Simulation summary

We ran r²SCAN on Al on Y's site next to N on O's site in cubic Y2O3 [Ia-3] (charge -1, C1 symmetry, atom: the defect's Al, with 3 O and 1 N as neighbours) and found that its maximum eigenvalue of the atom's 3×3 on-site Hessian block (all other atoms frozen) is 17.9 eV/Å², its on-site force constant along the intermediate principal axis (all other atoms fixed) is 15.3 eV/Å² and its on-site force constant along the softest direction (all other atoms fixed) is 13.5 eV/Å².

When the second intermediate of Si-Si bond cleavage by OH⁻ in water, computed on the SiF₃-SiH₂F cluster model of silicon (3 further explicit waters, etchant at 1 mol/L, associative path; at this point: with the bond broken and a new group on the center) is calculated with B3LYP-D4/C-PCM, the silicon–silicon separation along the bond to the leaving group is 4.409 Å, the interatomic distance between Si and O in the new bond is 1.574 Å and the ∠(new ligand–central atom–leaving group) is 89 °.

We ran HSE06 on r2SCAN geometries on an O atom (bonded to 3 In at 2.07 to 2.16 Å) in amorphous In-Zn mixed oxide with a molar In-to-Zn ratio of 2:1 (defect-free, quenched sample 7) (remark: such values missed their lab check; a learned potential made the glass) and found that its ¹⁷O NMR quadrupolar coupling parameter C_Q is 3.65 MHz.

We ran rev-vdW-DF2 on the reaction ScCp3* → ScCp2* + (Cp)* on Sc/Si-terminated ScSi(010) (axes c < a < b) (remark: this method missed its lab check; an adsorbate's ring lies on the surface, and has nearly left its metal; only an estimate, as no saddle converged) and found that its Ea from the adsorbed reactant is 0.04 eV.

We ran RPBE//rev-vdW-DF2 on the reaction Al(N(CH3)2)3* → Al(N(CH3)2)2* + N(CH3)2* on Al/Sc-terminated Al3Sc(111) precovered with 2.0 acac per nm² (2.03 nm² cell, acac: acetylacetonate) (remark: the layer rearranges into a higher form than its reference, and a lower one may exist; the reactant is unbound in this method, so this means little) and found that its Ea from the adsorbed reactant is 0.75 eV.

When an N atom (bonded to 2 C and Hf; one of 2 alike) of intact adsorbed HfCp(NMe2)3 on clean GaAs(110) (coverage 0.74 per nm²) is calculated with r2SCAN ΔSCF on r2SCAN+rVV10 geometries (remark: its lab check passed, but had no case like this), the binding energy Eb of the nitrogen 1s level with respect to the vacuum level of the surface without adsorbates (calibrated to one measured line) is 403.15 eV.

When Cl at a vacancy trap on the Ti sublattice of Ti₂CN [I4₁/amd] (Cl next to 5 Ti and 4 C and 5 N, host C displaced off the lattice sites) is calculated with r2SCAN+rVV10 on rescaled r2SCAN geometries (remark: not checked against measurements; the lowest interstitial has a host atom off its site, which may take a high barrier to reach; in the undisturbed crystal it would dissolve less, bind to vacancies much more strongly and perhaps move faster; the small cell strains the interstitial, raising its energy), the interstitial Cl–vacancy binding energy without zero-point correction (positive = attractive) is 5.74 eV and the zero-point-corrected vacancy binding energy E_bind of interstitial Cl (ZPE from r2SCAN, positive when binding is favorable) is 5.74 eV.

We ran r2SCAN+rVV10 on the etch step (*Si)2(*SiF)SiF + H2O(g) → (*Si)2SiF(OH) + *SiHF (H2O breaking the Si-Si dimer bond) on F-terminated Si(100)-(2×1) (one F per dimer atom) (1.18 nm² cell) (remark: this method missed its lab check on barriers) and found that its E(TS) − E(adsorbed reactants) is 1.22 eV.

We ran r2SCAN+rVV10 on AlN(0001), with OH on three in four of the top Al atoms and H2O on the rest, after adsorbing 8.0 HF per nm² (1.00 nm² cell) (remark: a rebuilt layer, which a real surface needn't reach; from a provisional projection; the polar slab has an unscreened field; the starting surface has a lower form) and found that its mean ICOHP per H–N bond, added H with 1 N neighbours is -9.44 eV and its ⟨ICOBI⟩(H–N), added H, CN_N = 1 is 0.83.

When triethylaluminium adsorbed on bare aluminum (111) (coverage 0.91 per nm², intact) is calculated with r2SCAN+rVV10 (remark: this method missed its lab check; counts from the monomer, though the vapour can be largely dimers), the E_ads (negative for stable adsorption) is -0.85 eV.

When Fe on Li's site in ferroelectric LiNbO3 [R3c] is calculated with HSE, the shortest Fe–O bond length, q = +3 is 1.84 Å, the distance of the Fe atom from the lattice site, charge +3 is 0.18 Å, the shortest Fe–O bond length, q = +2 is 1.97 Å, the distance of the Fe atom from the lattice site, charge +2 is 0.08 Å, the shortest Fe–O bond length, q = +1 is 2.08 Å and the distance of the Fe atom from the lattice site, charge +1 is 0.10 Å.

When a defect pair of a substitutional F impurity at the O site and a substitutional Al impurity at the Si site in sinoite (Si₂N₂O) (charge -1, spin 1/2, about C1 symmetry, nucleus: N with 3 Si at 1.72 to 1.75 Å, 1.75 Å from the atom with the most spin) is calculated with PBEsol on HSE06 geometries (remark: this charge is never the stable one), the isotropic hyperfine parameter A_iso of ¹⁴N is 8.69 MHz, the dipolar hyperfine coupling T of ¹⁴N (A∥ = A_iso + 2T) is 1.10 MHz, the ¹⁴N nuclear quadrupole coupling constant is -2.23 MHz and the Voronoi spin population of the atom is 0.024 electrons.

We ran r²SCAN on a Ga vacancy with added 3 H near the interface of Al₂SiO₅ on GaN(0001) (3.5 Å into the GaN from interface 1, the Ga face, (0001), of GaN against Al2SiO5) (remark: one site in one model; the defect moves or rebonds away from this site; includes a wider rearrangement of the stack; not checked against measurements) and found that its ΔE_rxn for passivation at EF = (EC + EV)/2 of GaN (molecular H₂ reservoir, negative = exothermic) is -6.38 eV.

When a substitutional Rh impurity at the Hf site in ordered Hf₀.₅Zr₀.₅O₂ [P2₁] (an ordered alloy) is calculated with r2SCAN with HSE06 band edges (remark: less sure for a partly filled d or f shell; an unsure finite-size correction; the host's gap may be too narrow), the (3−/5−) thermodynamic transition level above the valence band edge is 4.66 eV and the (3−/5−) thermodynamic transition level below the conduction band edge is 1.05 eV.

We ran r²SCAN on a Zn atom (bonded to 4 O; 3.32 Å from the defect) at an O vacancy (charge 0; the missing O was bonded to 2 In and 2 Zn; nearest metals In at 1.6 Å, In at 1.9 Å, Zn at 2.3 Å, Zn at 2.7 Å and Zn at 2.9 Å) in amorphous phase of In-Ga-Zn-O with 5:1:6 cation stoichiometry (remark: not checked against measurements; a learned potential made the glass; with the core hole its sign may differ) and found that its Zn 1s binding energy shift in the initial-state approximation, relative to the Zn mean in the pristine film is -0.20 eV and its initial-state ΔBE(Zn 1s) vs. the same atom without the defect is -0.17 eV.

When cleavage on the (001) plane of ZrO2 [P42/nmc] (tetragonal structure, cut between atomic planes 0.56 Å apart, with O outermost on both sides) is calculated with PBEsol on rescaled r2SCAN geometries (remark: not checked against measurements), the ideal work of separation to form two surfaces relaxed with (1×1) periodicity is 2.69 J m⁻², the unrelaxed work of separation (both surfaces combined) is 2.91 J m⁻² and the maximum traction under rigid separation (estimated at the r2SCAN peak-traction opening) is 24.1 GPa.

When a defect pair of a P vacancy defect and a substitutional Si impurity at the In site in cubic InP [F-43m] (charge +1, Cs symmetry, local vibrational mode: the 5th highest of 5, in a phonon gap) is calculated with r²SCAN, the kinetic energy distribution (KED) fraction for the Si atom in the defect is 0.47, the squared amplitude of the normalised mass-weighted eigenvector on a nearby In atom (highest value among 3 such atoms) is 0.06, the modal KE fraction (nearby In, 2nd highest value of 3) is 0.06, the normalised kinetic energy distribution (KED) weight of the In atom contributing 3rd most to the mode out of 3 nearby is 0.06, the mode KE fraction on one P at 2.29 Å from defect Si (max. of 3 values) is 0.03 and the fraction of the mode's kinetic energy on a P atom 2.29 Å from the defect's Si atom (2nd largest fraction among 3 such atoms) is 0.03.

When orthorhombic Hf₀.₅Zr₀.₅O₂ (Pbcn, nonpolar) doped with 3.12 cation% Y and 1.56 anion% H (stress-free, one quasi-random Zr16Hf15YO63H cell) is calculated with r2SCAN+rVV10 (remark: not checked against measurements), the total energy difference with respect to the polar Pca2_1 polymorph is 95.9 meV per formula unit.

When an O atom (bonded to 3 In and 1 Ga at 1.96 to 2.32 Å) in amorphous In-Ga mixed oxide with a molar In-to-Ga ratio of 2:1 (defect-free, quenched sample 7) is calculated with r²SCAN (remark: such values missed their lab check; a learned potential made the glass), the ¹⁷O NMR quadrupolar coupling parameter C_Q is -2.79 MHz and the EFG asymmetry parameter η is 0.89.

We ran ωB97M-V//ωB97X-D3(BJ) on the addition reaction Nb((CH₃)₃CN)(N(CH₃)₂)3(g) + CH₃OH(g) → Nb((CH₃)₃CNH)(N(CH₃)₂)3(CH₃O)(g) (remark: not checked against measurements) and found that its enthalpy of activation at 298 K (singlet pathway, from separated reactants) is 17.6 kJ/mol.

We ran HSE06-D3(BJ)//r2SCAN+rVV10 with a ωB97M-V cluster correction on the reaction (O)2ZrCl2* + H2O → (O)2ZrCl(OH)* + HCl (co-reactant's ligand exchange; following O-H* + ZrCl4 → O-ZrCl3* + HCl and then O-H* + O-ZrCl3* → (O)2ZrCl2* + HCl; the grafted Zr is bonded to two O and one OH of the surface) on a-SiO₂ surface with an areal OH density of 4.1 × 10¹⁴ cm⁻² (1.45 nm² cell) (remark: r2SCAN+rVV10 missed its lab check on barriers; one patch of a glass that a learned potential made) and found that its E(TS) − E(adsorbed reactants) is 1.05 eV, its transition state energy ETS referenced to the non-interacting reactants is 0.00 eV, its ΔE‡_rev (adsorbed products → TS) is 0.05 eV and its overall Ea (max. rise from any state to a later state, incl. desorption) is 1.47 eV.

When an unsupported (001) nanosheet comprising 6 cationic layers of orthorhombic Pca21-ZrO₂ (polar axis c, 1×2 cell, with 2 × (OH⁻ added on the positive face and H⁺ added on the negative face), doped with 2 Gd for Zr and 1 O vacancy per 53 Å² cell, dopants in the outermost cation layer at the polarization's positive face) is calculated with r2SCAN+rVV10 (remark: this method missed its lab check; includes a lasting rearrangement of the host; the doped film is only metastable with the dopants in the middle; includes a rearrangement of a face with the dopants in the middle), the segregation energy E_seg relative to the centre of the film (negative if favourable) is -0.244 eV per Gd.

We ran HISS on an O vacancy with added NH near the interface of SiO2 on Si(001) (model 2) (0.2 Å into the amorphous SiO2 from interface 1) (remark: one site in one model; shallow levels aren't counted) and found that its charge state of lowest formation energy over the whole Si band gap is 0.00 e.

We ran ωB97X-D3(BJ) on the gas-phase abstraction Ir(EtCp)(CO)2 + NH₂ → Ir(cyclo[C(CH₂CH₂)CHCHCHCH])(CO)₂ + NH₃ and found that its ΔS_rxn at 298 K and 1 bar is 5.9 J/(mol K) and its zero-point energy correction to the reaction enthalpy is 0.2 kJ/mol.

We ran harmonic transition-state theory on rev-vdW-DF2 on the reaction Ir(C2H4)2(Cp)* → Ir(C2H4)2* + (Cp)* on Ir(211) precovered with 7.7 CO per nm² (1.82 nm² cell) (remark: this method missed its lab check on clean surfaces' barriers; the barrier may be too high, as the path starts above the reactants' lowest state; DFT didn't follow the whole path; may be too fast, as any rise to the separated fragments isn't counted) and found that its log10(kf/s⁻¹) at 200 °C is -11.9, its log10(kf/s⁻¹) at 300 °C is -7.6, its log10(kf/s⁻¹) at 400 °C is -4.6 and its log10(sr) at 300 °C, with sr the reactive sticking coefficient without blocking by the layer is -12.3.

We ran TASK on r2SCAN geometries on Tl-doped InP (F-43m, 6.1×10²⁰ cm⁻³, 3.12% of In sites substituted) (ordered doping with neutral centers, lattice parameters constrained to undoped r2SCAN+rVV10 values, excluding spin-orbit coupling) (remark: not checked against measurements) and found that its E(lowest split CBM level, doped) − E_CBM(undoped) is -0.094 eV, its unfolding weight of the lowest-energy CBM sublevel is 89 %, its energy shift on doping of the second-lowest component of the split conduction band minimum is 0.328 eV and its spectral weight of the second-lowest sublevel of the split CBM is 10 %.

We ran ωB97M-V//ωB97X-D3(BJ) on the gas-phase addition Ta((CH3)3CN)(N(CH3)2)3 + SiH4 → Ta((CH3)3CNH)(N(CH3)2)3(SiH3) (remark: not checked against measurements) and found that its enthalpy of activation at 298 K (singlet pathway, from separated reactants) is 121.4 kJ/mol.

When the reaction O-H* + HfCl4 → O-HfCl3* + HCl (first ligand exchange) on hydroxylated m-HfO₂(-111) with 2.3 terminal OH, 2.3 bridging OH and 2.3 H₂O per nm² (1.31 nm² cell) is calculated with rev-vdW-DF2//r2SCAN+rVV10 (remark: not checked against measurements; includes a rearrangement of the surface; other bonds change too), the adsorption energy E_ads of the reactant (negative = exothermic) is -2.37 eV.

We ran r2SCAN + a Boltzmann size-effect model on LiIr3 [Imm2] ((111) top surface, current along [10-1], single crystal with fully diffuse surfaces) (remark: not checked against measurements; its bulk resistivity comes from a calculation that missed its lab check) and found that its film resistivity ρ at t = 5 nm, T = 295 K is 23.6 uOhm cm, its film resistivity ρ at t = 10 nm, T = 295 K is 19.6 uOhm cm and its film resistivity ρ at t = 20 nm, T = 295 K is 17.3 uOhm cm.

We ran transition-state theory with Eckart tunneling on r2SCAN-D4//ωB97X-D3(BJ) on the gas-phase oxidative addition Mo(EtCp)2 + CH3CH2I → Mo(C2H5)(EtCp)2I (remark: the same calculation in ωB97M-V missed its lab check on rates; needs a change of spin, so may be far slower; may be far slower at low pressure; a path in another spin may be far faster; backside and radical paths weren't searched) and found that its common logarithm of the limiting high-pressure second-order rate constant in cm³/(molecule·s) at 100 °C via the singlet pathway is -22.4, its common logarithm of the limiting high-pressure second-order rate constant in cm³/(molecule·s) at 200 °C via the singlet pathway is -21.3, its common logarithm of the limiting high-pressure second-order rate constant in cm³/(molecule·s) at 300 °C via the singlet pathway is -20.5 and its common logarithm of the limiting high-pressure second-order rate constant in cm³/(molecule·s) at 400 °C via the singlet pathway is -20.0.

When O₂ adsorbed on the (10-15) face of ruthenium with an existing adlayer of 1.8 EtCp/nm² (1.69 nm² cell) is calculated with optB88-vdW//rev-vdW-DF2 (remark: the same calculation in rev-vdW-DF2 missed its lab check on clean surfaces; an adsorbed state may be short-lived; it may split as it lands; the clean surface's cell may differ in width), the change in adsorbate binding energy from the clean surface (positive = weakened, negative = strengthened) is 0.56 eV.

When interstitial H in amorphous In-Ga-O with an In/Ga atomic ratio of 1/5 (180-atom sample no. 1, Fermi level at the conduction band minimum, against ½H2) is calculated with DD-PBE0 (remark: a learned potential made the glass; not checked against measurements; includes a lasting rearrangement of the glass), the formation energy at the energetically preferred site for a hydroxyl beside a pair of trapped electrons, net charge -1 is -0.14 eV.